DFT results

monoclinic Ti2TeSe6 (space group C2/m)
functional: SevenNet-0+D3(BJ) (machine-learned potential)
shear modulus (Hill average): 10.98 GPa
Young's modulus (Hill average): 29.67 GPa
Poisson's ratio (Hill average): 0.352

Sb2TeSe4 (space group C2/m)
functional: SevenNet-l3i5+D3(BJ) (machine-learned potential)
shear modulus (Hill average): 8.32 GPa
Young's modulus (Hill average): 20.53 GPa
highest zone-centre vibration of the computed cell: 225.5 cm⁻¹
Poisson's ratio (Hill average): 0.234

orthorhombic CsY2Br7 (space group Cmmm)
functional: DFT (PBEsol)
shear modulus (Hill average): 13.53 GPa
Young's modulus (Hill average): 35.03 GPa
Poisson's ratio (Hill average): 0.295
longitudinal speed of sound in a polycrystal: 3.359 km/s
transverse speed of sound in a polycrystal: 1.811 km/s
elastic Debye temperature: 184.0 K

orthorhombic NbRhP (space group Pnma)
functional: PET-MAD-S 1.6 (machine-learned potential)
shear modulus (Hill average): 65.48 GPa
Young's modulus (Hill average): 177.5 GPa
Poisson's ratio (Hill average): 0.356
longitudinal speed of sound in a polycrystal: 5.769 km/s
transverse speed of sound in a polycrystal: 2.731 km/s
elastic Debye temperature: 376.9 K

monoclinic V2OF4 (space group C2/c)
functional: r2SCAN meta-GGA
shear modulus (Hill average): 44.79 GPa
Young's modulus (Hill average): 114.6 GPa
largest spin moment on one atom: 1.600 μB
Poisson's ratio (Hill average): 0.279
longitudinal speed of sound in a polycrystal: 6.077 km/s
transverse speed of sound in a polycrystal: 3.366 km/s

monoclinic Si2GeO6 (space group C2)
functional: MACE-MPA-0 (machine-learned potential)
shear modulus (Hill average): 38.25 GPa
Young's modulus (Hill average): 87.78 GPa
energy of mixing from SiO2 and GeO2 in the P3221 structure: 8.072 meV/atom
Poisson's ratio (Hill average): 0.147
longitudinal speed of sound in a polycrystal: 5.508 km/s
transverse speed of sound in a polycrystal: 3.542 km/s

HfZrAg2 (space group P4mm)
functional: SevenNet-0 (machine-learned potential)
shear modulus (Hill average): 29.88 GPa
Young's modulus (Hill average): 81.84 GPa
elastic constant C11: 119.0 GPa
elastic constant C12: 92.22 GPa
elastic constant C13: 95.53 GPa
elastic constant C33: 139.3 GPa

Ca2Au3Bi (space group P6/mmm)
functional: PET-OMAD-S (machine-learned potential)
shear modulus (Hill average): 19.61 GPa
Young's modulus (Hill average): 53.02 GPa
elastic constant C11: 122.2 GPa
elastic constant C12: 93.31 GPa
elastic constant C13: 31.81 GPa
elastic constant C33: 57.60 GPa

AgHg2InSe3S (space group Cm)
functional: PET-MAD-S 1.6 (machine-learned potential)
shear modulus (Hill average): 12.33 GPa
Young's modulus (Hill average): 33.83 GPa
highest zone-centre vibration of the computed cell: 282.5 cm⁻¹
energy of mixing from AgHg2InS4 and AgHg2InSe4 in the I-42m structure: 1.069 meV/atom
Poisson's ratio (Hill average): 0.372
longitudinal speed of sound in a polycrystal: 3.019 km/s

rhombohedral Co4Cu (space group R-3m)
functional: SevenNet-0 (machine-learned potential)
shear modulus (Hill average): 36.87 GPa
Young's modulus (Hill average): 104.7 GPa
elastic constant C11: 347.9 GPa
elastic constant C12: 191.0 GPa
elastic constant C13: 151.4 GPa
elastic constant C33: 294.8 GPa

trigonal Co5RuNi6Cu3 (space group P31m)
functional: PET-OMat-S (machine-learned potential)
shear modulus (Hill average): 84.84 GPa
Young's modulus (Hill average): 218.6 GPa
highest zone-centre vibration of the computed cell: 281.5 cm⁻¹
energy of mixing from Co2Ni2Cu and Ru2Ni2Cu in the P-3m1 structure: 23.82 meV/atom
Poisson's ratio (Hill average): 0.288
longitudinal speed of sound in a polycrystal: 5.537 km/s

tetragonal Ti3Fe4Ga (space group P4/mmm)
functional: MACE-MPA-0 (machine-learned potential)
shear modulus (Hill average): 101.4 GPa
Young's modulus (Hill average): 253.6 GPa
elastic constant C11: 293.1 GPa
elastic constant C12: 106.0 GPa
elastic constant C13: 96.14 GPa
elastic constant C33: 342.3 GPa

monoclinic Ag2B2SSe3 (space group C2)
functional: PET-MAD-S 1.6 (machine-learned potential)
shear modulus (Hill average): 25.43 GPa
Young's modulus (Hill average): 68.39 GPa
Poisson's ratio (Hill average): 0.344
longitudinal speed of sound in a polycrystal: 4.317 km/s
transverse speed of sound in a polycrystal: 2.103 km/s
elastic Debye temperature: 267.0 K

rhombohedral MgNiO3 (space group R-3)
functional: MACE-MPA-0 (machine-learned potential)
shear modulus (Hill average): 72.71 GPa
Young's modulus (Hill average): 188.6 GPa
elastic constant C11: 266.1 GPa
elastic constant C12: 125.7 GPa
elastic constant C13: 100.8 GPa
elastic constant C33: 220.5 GPa

tetragonal K3Rb2AuO2Te (space group P-4m2)
functional: DFT (PBEsol)
shear modulus (Hill average): 10.83 GPa
Young's modulus (Hill average): 28.14 GPa
highest zone-centre vibration of the computed cell: 589.4 cm⁻¹
energy of mixing from K5AuO2Te and Rb5AuO2Te in the P4/mmm structure: 8.723 meV/atom
Poisson's ratio (Hill average): 0.299
longitudinal speed of sound in a polycrystal: 3.129 km/s

monoclinic Pb3Hg3SeTeS4 (space group Cm)
functional: PET-OMAD-S (machine-learned potential)
shear modulus (Hill average): 7.67 GPa
Young's modulus (Hill average): 21.29 GPa
highest zone-centre vibration of the computed cell: 283.4 cm⁻¹
energy of mixing from Pb3Hg3SeTe5 and Pb3Hg3SeS5 in the Cm structure: 22.34 meV/atom
Poisson's ratio (Hill average): 0.388
longitudinal speed of sound in a polycrystal: 2.350 km/s

tetragonal Ti5Ru4Ga (space group P4/mmm)
functional: PET-OMat-S (machine-learned potential)
shear modulus (Hill average): 86.35 GPa
Young's modulus (Hill average): 223.2 GPa
elastic constant C11: 322.6 GPa
elastic constant C12: 116.6 GPa
elastic constant C13: 124.8 GPa
elastic constant C33: 248.1 GPa

rhombohedral Sc5CuSe2S6 (space group R3m)
functional: PET-MAD-S 1.6 (machine-learned potential)
shear modulus (Hill average): 25.36 GPa
Young's modulus (Hill average): 67.99 GPa
highest zone-centre vibration of the computed cell: 362.4 cm⁻¹
energy of mixing from Sc5CuS8 and Sc5CuSe8 in the F-43m structure: 1.861 meV/atom
Poisson's ratio (Hill average): 0.341
longitudinal speed of sound in a polycrystal: 5.507 km/s

orthorhombic Pt5PdGe2Si (space group Amm2)
functional: PET-OMAD-S (machine-learned potential)
shear modulus (Hill average): 43.98 GPa
Young's modulus (Hill average): 123.2 GPa
Poisson's ratio (Hill average): 0.400
longitudinal speed of sound in a polycrystal: 4.106 km/s
transverse speed of sound in a polycrystal: 1.676 km/s
elastic Debye temperature: 230.1 K

trigonal CsAgTeCl6 (space group P312)
functional: SevenNet-l3i5 (machine-learned potential)
shear modulus (Hill average): 2.30 GPa
Young's modulus (Hill average): 6.35 GPa
elastic constant C11: 16.79 GPa
elastic constant C12: 10.89 GPa
elastic constant C13: 5.74 GPa
elastic constant C33: 8.22 GPa

trigonal RbK5As2 (space group P3m1)
functional: PET-OMAD-S (machine-learned potential)
shear modulus (Hill average): 6.12 GPa
Young's modulus (Hill average): 15.81 GPa
elastic constant C11: 22.11 GPa
elastic constant C12: 11.37 GPa
elastic constant C13: 4.94 GPa
elastic constant C33: 27.31 GPa

monoclinic Cd4HgSeTe4 (space group Cm)
functional: Stillinger-Weber (force field)
shear modulus (Hill average): 20.25 GPa
Young's modulus (Hill average): 52.73 GPa
Poisson's ratio (Hill average): 0.302
longitudinal speed of sound in a polycrystal: 3.362 km/s
transverse speed of sound in a polycrystal: 1.790 km/s
elastic Debye temperature: 186.4 K

CsBaIrH6 (space group F-43m)
functional: DFT (PBEsol)
shear modulus (Hill average): 9.08 GPa
Young's modulus (Hill average): 24.79 GPa
elastic constant C11: 48.02 GPa
elastic constant C12: 22.09 GPa
elastic constant C44: 7.13 GPa

tetragonal Pt7AlGe2 (space group I4/mmm)
functional: MACE-MPA-0 (machine-learned potential)
shear modulus (Hill average): 59.61 GPa
Young's modulus (Hill average): 162.4 GPa
elastic constant C11: 267.2 GPa
elastic constant C12: 182.1 GPa
elastic constant C13: 166.0 GPa
elastic constant C33: 220.1 GPa